We ran rVV10 on monoclinic TiSbSe$_{4}$ [C2/m] and found that its atomic volume is 25.2 A^3/atom.